DFT results

According to DD-r²SCAN, the V_O–N_O pair in monoclinic gallium oxide (in the lowest form on its migration path) (remark: a rival form or path lies close; not checked against measurements) has a lowest of the three principal elastic dipole components, charge -1, Fermi level pinned to the VBM (positive = lattice dilation) of -6.4 eV, a P_2 (principal elastic dipole components ordered P_1 ≤ P_2 ≤ P_3, positive = expansive), q = -1, E_F = E_VBM of 1.4 eV and a largest elastic dipole eigenvalue at charge -1, Fermi energy at the valence-band maximum (positive if the lattice expands) of 5.7 eV. At the r²SCAN ΔSCF on r²SCAN+rVV10 geometries level, a Hf atom (bonded to 4 F, and to 2 O of the surface) of intact adsorbed HfF4 on hydroxylated monoclinic HfO2(-111), with 2.3 terminal OH and 2.3 bridging OH per nm² (coverage 0.76 per nm²) (remark: not checked against measurements; less sure for a transition metal in a compound) shows a ΔE_B(Hf 4f7/2) relative to Hf bound to 4 F in HfF4(g) of -2.90 eV, an initial-state contribution to the hafnium 4f7/2 chemical shift from hafnium with 4 bonded fluorine neighbours in HfF4 vapour of -1.09 eV and a screening contribution to the Hf 4f7/2 binding energy shift with respect to Hf bound to 4 F atoms in gaseous HfF4 of -1.81 eV. According to r²SCAN ΔSCF on HSE06 geometries, an O atom (bonded to 2 Si at 1.62 to 1.63 Å with an angle of 125°; 2.5 Å into the amorphous SiO2 from the SiO2/HfO2 interface nearest the channel's upper face) in a stack of Al-doped HfO2/SiO2/Si(001) (remark: atoms' shifts narrowly missed their lab check; one small model of the interface) has an O 1s core-level shift relative to the mean binding energy inside the amorphous SiO2 on the channel's top face of 0.29 eV. At the r²SCAN molecular dynamics level, a knocked-on oxygen atom in Al2O3 (alumina) (corundum structure, bonded to 4 Al, 190-atom cell at 0 K, kicked along [-0.23 1 -0.77 0.51], 55° from pointing at a bonded neighbour, on a line that passes 0.7 Å from the O atom 2.6 Å ahead) (remark: this method missed its lab check in oxides) shows a threshold displacement energy for any permanent damage of 37.4 eV and an E_d (Frenkel defect, not necessarily of the primary knock-on atom) of 37.4 eV.